First-principles data

Calculations on TaNbB2 [Amm2] (+2% uniaxial strain along [100]) with DFT-PBEsol yield a longest distance from Ta to its first shell of neighbours of 2.542 Å and a mean transverse strain of -0.439 %.
Calculations on ZrTa5C6 [P2/m] ((001)-plane biaxial strain: -3%) with DFT-PBEsol yield a longest distance from Ta to its first shell of neighbours of 2.222 Å and a strain normal to the (001) plane of 2.158 %.
With DFT-PBEsol, we obtain for TaNO [C2/m] (-1.5% uniaxial strain along [010]) a longest distance from Ta to its first shell of neighbours of 2.331 Å and a mean transverse strain of 0.459 %.
With DFT (LDA), we obtain for Ta3NbO10 [Pm] ((001)-plane biaxial strain: +3.6%) a longest distance from Ta to its first shell of neighbours of 2.020 Å and a strain normal to the (001) plane of 0.577 %.
With DFT-PBE, we obtain for TaNi3 [Pmmn] (+0.5% uniaxial deformation along [001]) a longest distance from Ta to its first shell of neighbours of 2.651 Å and a mean transverse strain of -0.153 %.
Calculations on ScGaTa2O8 [Imm2] (under 5 GPa) with DFT-PBE yield a longest distance from Ta to its first shell of neighbours of 2.070 Å and a change in volume of -2.391 %.
Calculations on Ta2Mo3Co3 [Amm2] (under 6 GPa) with DFT-PBE yield a longest distance from Ta to its first shell of neighbours of 3.103 Å and a change in volume of -2.531 %.
With DFT-PBE, we obtain for TaNb3Bi4 [Pmm2] (under 1.5 GPa) a longest distance from Ta to its first shell of neighbours of 2.885 Å and a change in volume of -1.319 %.